Computed values

We ran r2SCAN+rVV10 on orthorhombic ordered CsI0.75Cl0.25 (Cmmm) and found that its distance to the next valence band is 0.01 eV.
We ran r²SCAN on triclinic Ag9Si2O8(NO3) (P1) and found that its distance to the next valence band is 0.06 eV.
When orthorhombic LiAlP4O12 (Pbcn) is calculated with r²SCAN, the distance to the next valence band is 0.00 eV.
We ran r2SCAN+rVV10 on tetragonal AgGa5Te8 (P-42m) and found that its distance to the next valence band is 0.00 eV.
We ran r2SCAN+rVV10 on rhombohedral K5AgSb2 (R-3m) and found that its distance to the next valence band is 0.00 eV.
When rhombohedral Li3Sc3ZrSe8 (R-3m) is calculated with r²SCAN, the distance to the next valence band is 0.00 eV.
We ran r2SCAN+rVV10 on orthorhombic FrDyCdSe3 (Cmcm) and found that its distance to the next valence band is 0.00 eV.
We ran r²SCAN on monoclinic Cs2RbNdF6 (P21/c) and found that its distance to the next valence band is 0.00 eV.
When defect chalcopyrite HgGa2S4 (I-4) is calculated with r²SCAN, the distance to the next valence band is 0.00 eV.
When tetragonal Ba2TiO4 (I4/mmm) is calculated with r²SCAN, the distance to the next valence band is 0.38 eV.
When monoclinic Bi2TeO6 (P21/c) is calculated with r²SCAN, the distance to the next valence band is 0.00 eV.
We ran r2SCAN+rVV10 on orthorhombic C5H8N2S (Cmcm) and found that its distance to the next valence band is 0.37 eV.
When monoclinic C13H11CdCl2NO5 (P21) is calculated with r2SCAN+rVV10, the distance to the next valence band is 0.00 eV.
We ran r2SCAN+rVV10 on hexagonal ordered Ba0.5Sr0.5Sb (P-62m) and found that its distance to the next valence band is 0.00 eV.
When orthorhombic NaCa4(BO3)3 (Ama2) is calculated with r²SCAN, the distance to the next valence band is 0.01 eV.
When CdAt2 (P-3m1) is calculated with r2SCAN+rVV10, the distance to the next valence band is 0.00 eV.